Computed values

Crystal, Space group, Case, Theory, Remark, Result
monoclinic HfO2, P21/c, "vanadium (V, which isn't a vacancy) on Hf's site, charge 0, spin 1/2, about C1 symmetry, nucleus: V with 7 O at 1.84 to 2.34 Å, part of the defect and with the most spin", r²SCAN on HSE06 geometries, "transition-metal guests' couplings missed their lab check; the orbital term is left out, and may be large", isotropic ⁵¹V hyperfine coupling a -104 MHz; axial ⁵¹V hyperfine coupling b (A∥ = a + 2b) 88.5 MHz
reaction CN* → C* + N* on Al/Cu-terminated θ-CuAl2(101), -, -, optB88-vdW//rev-vdW-DF2, not checked against measurements; the surface itself rearranges, reaction energy (each species adsorbed separately) -0.78 eV
hexagonal La2O3, P-3m1, "Sr on La's site next to a vacancy of O, charge 0, spin 1/2, on the O site with 6 La at a mean 2.73 Å, about Cs symmetry, nucleus: La with 6 O at 2.30 to 2.72 Å, with the most spin", DD-PBE0 on HSE06 geometries, the isotropic part lacks core polarization, isotropic ¹³⁹La hyperfine coupling a 141 MHz; axial ¹³⁹La hyperfine coupling b (A∥ = a + 2b) 23.3 MHz
SiI2 adsorbate on the Si termination of HfSi(210) (axis convention b < c < a), -, -, RPBE//rev-vdW-DF2, the same calculation in rev-vdW-DF2 missed its lab check on binding energies, harmonic free energy of adsorption at 10 Pa (200 °C) -0.81 eV; harmonic free energy of adsorption at 10 Pa (300 °C) -0.54 eV; harmonic free energy of adsorption at 10 Pa (400 °C) -0.28 eV
OZn, -, "complex formed by a nitrogen-for-oxygen substitution and the zinc self-interstitial, most favourable atomic arrangement for each defect charge", HSEsol, not checked against measurements, "lowest principal value of the elastic dipole (positive if it expands the crystal) (charge +1, Fermi level at the valence band top) 10.3 eV; middle principal value of the elastic dipole (positive if it expands the crystal) (charge +1, Fermi level at the valence band top) 13.2 eV; highest principal value of the elastic dipole (positive if it expands the crystal) (charge +1, Fermi level at the valence band top) 14.5 eV"
CH3N(CH3)CH2CH2NCH2* on Al-terminated Ni2Al3(10-11), -, -, rev-vdW-DF2, -, zero-point energy change on adsorption 0.05 eV; net Bader charge on the adsorbate -1.70 e; work function change on adsorption (one adsorbate per 1.21 nm²) -0.93 eV; highest harmonic wavenumber of the adsorbate 3031 cm-1
product complex (PC) for the ligand exchange ReF6(g) + AlCl3(g) → ReClF5(g) + AlCl2F(g), -, 2S+1 = 2, ωB97M-V//ωB97X-D3(BJ), not checked against measurements; strong spin-orbit coupling is left out, enthalpy at 298 K relative to the separated reactants -72.3 kJ/mol
monoclinic Ga2O3, -, "iridium-for-gallium substitution, neutral defect on the octahedrally coordinated Ga site, orientation-averaged", r²SCAN + T-matrix and Boltzmann transport, this method missed its lab check, lattice thermal conductivity at 300 K (1e17 defects/cm³) 18.7 W/(m K); lattice thermal conductivity at 300 K (1e18 defects/cm³) 18.7 W/(m K); lattice thermal conductivity at 300 K (1e19 defects/cm³) 18.5 W/(m K); lattice thermal conductivity at 300 K (1e20 defects/cm³) 16.7 W/(m K); lattice thermal conductivity at 300 K (1e21 defects/cm³) 10.3 W/(m K)
HfO4Zr, "Pc, no. 7", "complex formed by an aluminum-for-zirconium substitution and a carbon-for-oxygen substitution, polar orthorhombic phase, Hf and Zr in alternate (001) planes, charge 0, spin 1/2, on the O site with 1 Hf and 2 Zr at a mean 2.11 Å, about C1 symmetry, nucleus: Hf with 7 O at 2.09 to 2.24 Å, 3.11 Å from the atom with the most spin", r²SCAN on HSE06 geometries, -, net spin on the atom (in its Voronoi cell) 0.009 electrons
hexagonal B2Nb, "P6/mmm, no. 191", titanium-for-niobium substitution, r²SCAN, not checked against measurements; the ideal crystal is unstable in this method, solution energy (against bulk Ti and bulk Nb) -1.22 eV
β-Si3N4(0001) with 6.0 NH2 and 6.0 NH per nm², -, "band of the symmetric Mo-Cl stretch of Cl bonded to Mo (one mode per cell) at the reacting site after the step N-H* + MoCl5 → N-MoCl4* + HCl, 1.5 nm² cell", r²SCAN+rVV10, "not checked against measurements; other bonds also changed, which the equation doesn't show; the product may have lower forms; less sure, as it couples to atoms that were held", "infrared intensity (per cell, field normal to the surface) 9.6 km/mol"
alpha-Al2O3, "R-3c, no. 167", "complex formed by a hafnium-for-aluminum substitution and the oxygen vacancy, q = -2, S = 1/2, approximately C1 symmetry", PBEsol on HSE06 geometries, -, net spin on all the Al atoms 0.32 electrons; net spin on all the Hf atoms 0.40 electrons; net spin on all the O atoms 0.28 electrons
"HF-adsorbed rutile GeO2(110) (surface density 8.4 HF nm⁻², no preadsorbed species)", -, "removal of one surface atom as H2O(g), surface unit cell of 1.07 nm²", r²SCAN+rVV10, not checked against measurements; an upper bound; sensitive to the slab's thickness, "removal energy (at the easiest site found, with any ligands taken from the surface) 1.00 eV"
amorphous SiOCN with 11% H (modelled as Si40O40N18C10H14), -, "reaction Si-C + HBr → Si-Br + H-C of one molecule with one Si-C bond, at one 1.98 Å bond picked for a low transition state and for a low product, with the attacked Si bonded to 2 O, 1 N and 1 C, and the leaving C to 2 H and 2 Si at angles of 97°, 109° and 140° to the bond", PBE0-D3(BJ) on r²SCAN+rVV10 geometries, the same calculation in r2SCAN+rVV10 missed its lab check on reaction energies; the glass is a bond-switching model, "reaction energy (from the free gas and the empty glass, negative if favourable) -2.89 eV"
P replacing Si near the interface of Si3N4 on Si(001), -, distance from interface 1 into the Si: 1.2 Å, TASK, one site in one model; one charge is only metastable; the same calculation in HSE06 missed its lab check, transition level above valence band of Si (+1/0) 1.30 eV; transition level above valence band of Si (+1/-1) 1.23 eV; transition level above valence band of Si (0/-1) 1.16 eV
HfS2 (P-3m1) with V on 2.08% of the Hf sites (3.1×10²⁰ cm⁻³), -, "bulk layered crystal, periodic array of neutral dopants, at the undoped r2SCAN+rVV10 lattice, no spin-orbit coupling", LAK on r²SCAN+rVV10 geometries, not checked against measurements, "band velocity relative to the undoped band's (corrected for the array's band folding, conduction band, at the level that one electron per dopant would reach) 0.99; spectral weight kept by the unfolded band (conduction band, at the level that one electron per dopant would reach) 87 %; share of the band on V (conduction band, at the level that one electron per dopant would reach) 1.6 %; share of the band on the replaced atom before doping (conduction band, at the level that one electron per dopant would reach) 1.7 %"
a-SiO2 (4.1 OH/nm²), -, "band of the twist of CH2 bonded to C and N (mixed with the umbrella of CH3 bonded to C; the higher in wavenumber of 2 such; one mode per cell) at the reacting site after the step O-H* + SiMe3(NEt2) → O-SiMe2(NEt2)* + CH4, 1.5 nm² supercell", r²SCAN+rVV10, "such values missed their lab check in r2SCAN+rVV10; one small patch, and a learned potential made the glass; the product may have lower forms", harmonic wavenumber 1381 cm-1
MgO, Fm-3m, "Sc on Mg's site next to Sc on Mg's site, charge +1, spin 1/2, about D2h symmetry", HSE, -, net spin on all the Mg atoms 0.04 electrons; net spin on all the O atoms 0.18 electrons; net spin on all the Sc atoms 0.79 electrons
bare Cu2O(111), -, "reaction Cu* + MoF6(g) → [1 Mo in Cu's place, with 5 F adsorbed]* + CuF(g) at a top Cu atom (originally bonded to 1 O), 1.24 nm² cell", rev-vdW-DF2//r²SCAN+rVV10, not checked against measurements; another spin state is close in energy; its electronic state is in doubt; the new atom lies far from the old one's site, reaction energy of the conversion 1.12 eV
tetragonal SrTiO3, I4/mcm, "W on Ti's site, charge +1, spin 1/2, about C1 symmetry, nucleus: Ti with 6 O at 1.88 to 2.03 Å, 3.95 Å from the atom with the most spin", r²SCAN on HSE06 geometries, "hardly checked against measurements for such a metal; much of the isotropic part may be the PAW potential's error; some of the distortion may be the host's own; the orbital term is left out, and may be large; in a test radical the isotropic part was over 25% off the all-electron value", isotropic ⁴⁷Ti hyperfine coupling a 1.93 MHz
the first intermediate in the aqueous oxidation of the Si-Si bond of SiHF2-SiH3 (a cluster model of silicon) by H2O2 with F⁻, -, "3 further explicit waters, etchant at 1 mol/L, its parts already together, multistep oxidation; at this point: adduct", B3LYP-D4/C-PCM, -, Si-Si distance (bond to the leaving group) 2.353 Å; Si-O distance (new bond) 2.003 Å; angle between the new bond and the bond to the leaving group 86 degrees
"hydroxylated bixbyite In2O3(111), with 3.4 bridging OH per nm²", -, "etch step *In + *OH + HF(g) + HF(g) → *In-F + HF(g) + H2O(g) (HF turning OH into H2O, with a second HF as the proton's relay), 1.78 nm² cell", rev-vdW-DF2//r²SCAN+rVV10, not checked against measurements; a barrierless path may exist; a higher saddle may lie on the way; the saddle covers only a later part of the step; the saddle may be that of another motion, activation barrier (from the start of the path) 0.09 eV; transition-state energy (relative to the separated reactants) -1.98 eV
reaction Hf(N(CH3)2)4(NH)* + H* → Hf(N(CH3)2)3(NH)* + HN(CH3)2* on Hf/N-terminated HfN(100), -, -, RPBE//rev-vdW-DF2, a much lower path may exist, activation barrier from the separately adsorbed reactants 1.99 eV
the gas-phase dissociation MgCp(OSiMe3) → Mg(OSiMe3) + Cp, -, -, ωB97M-V//ωB97X-D3(BJ), not checked against measurements, bond dissociation energy at 0 K 3.61 eV
reaction Ru(CH3NC(CH3)NCH2)(Me-amd)(CO)2* → Ru(Me-amd)(CO)2* + CH3NC(CH3)NCH2* on Al/Ru-terminated RuAl(110), -, "Me-amd: N,N'-dimethylacetamidinate", optB88-vdW//rev-vdW-DF2, this method puts whole depositions too far uphill, reaction energy (each species adsorbed separately) -0.39 eV
Zn2SnO4 (P4122) doped with 1.5×10^21 cm^-3 Al on Zn sites (6.25% substitution), -, "uncharged dopants in a regular array, each next to 6 oxygen atoms, r2SCAN lattice as before doping, point symmetry 2 at the dopant, SOC ignored", r²SCAN, the same calculation in HSE06 missed its lab check, Fermi level above the valence band edge 3.364 eV; rise of the absorption edge 1.352 eV; optical effective mass of the electrons 0.481 m_e; unscreened plasma energy 2.10 eV
gas-phase ion-pair formation e⁻ + SbH2(NEt2) → SbH2⁻ + NEt2⁺ (rearranged) + e⁻, -, -, PBE0-D3(BJ)//ωB97X-D3(BJ), not checked against measurements, thermochemical threshold energy at 0 K 5.75 eV
the reaction Ir(MeCp)(cod)* → Ir(cyclo[C(CH2)CHCHCHCH])(cod)* + H* on Ir(111) precovered with 7.4 O per nm², -, "1.61 nm² cell, cod: 1,5-cyclooctadiene", harmonic transition-state theory on r²SCAN+rVV10//rev-vdW-DF2, "the same calculation in rev-vdW-DF2 missed its lab check on clean surfaces' barriers; includes a transfer of charge that depends on the cell, and is probably overstated; may be too fast, as any rise to the separated fragments isn't counted", log10 of the forward rate constant in s⁻¹ (200 °C) 4.1; log10 of the forward rate constant in s⁻¹ (300 °C) 5.4; log10 of the forward rate constant in s⁻¹ (400 °C) 6.3
amorphous In-Ga-Zn oxide (In:Ga:Zn = 2:3:1), -, "O atom (neighbours Ga at 1.81 Å (which has 4 O), Ga at 1.86 Å (4 O), In at 2.12 Å (6 O); 2.06 Å from the defect) at an O vacancy (charge +2; the missing O was bonded to 1 In and 2 Ga; nearest metals Ga at 2.3 Å, Ga at 2.4 Å, In at 2.6 Å, Zn at 2.8 Å and Ga at 3.1 Å)", HSE06 on r²SCAN geometries, such values missed their lab check; a learned potential made the glass; includes a lasting rearrangement of the glass, quadrupole coupling C_Q of ¹⁷O 5.24 MHz; field-gradient asymmetry η 0.50
individual boron atom on otherwise adsorbate-free germanium (100) with rows of buckled dimers forming a p(2×2) structure, -, -, r²SCAN+rVV10, "not checked against measurements; a lower site may have been missed; the adatom is metastable, as it's lower once it enters or rearranges the surface", adsorption energy from the free atom (negative if bound) -3.896 eV
Si(100)(2×1)-Br (one Br atop each dimer atom) with 6.8 F per nm² substituted for Br, -, surface unit cell of 1.18 nm², rev-vdW-DF2//r²SCAN+rVV10, r2SCAN+rVV10 missed its lab check on level shifts, shift of the vacuum level from the unmodified surface (against the potential deep in the slab) 0.80 eV
SiBr4 + H2O2 → SiBr3OOH + HBr (gas-phase protonolysis), -, -, transition-state theory with Eckart tunneling on PBE0-D3(BJ)//ωB97X-D3(BJ), the same calculation in ωB97M-V missed its lab check on rates, "log10 of the rate constant in cm³ molecule⁻¹ s⁻¹ (100 °C, high-pressure limit) -26.0; log10 of the rate constant in cm³ molecule⁻¹ s⁻¹ (200 °C, high-pressure limit) -23.5; log10 of the rate constant in cm³ molecule⁻¹ s⁻¹ (300 °C, high-pressure limit) -21.7; log10 of the rate constant in cm³ molecule⁻¹ s⁻¹ (400 °C, high-pressure limit) -20.5"